According to r2SCAN, K3CdZn2F9 (P-3m1) has a r²SCAN energy gap without spin-orbit interaction of 4.22 eV.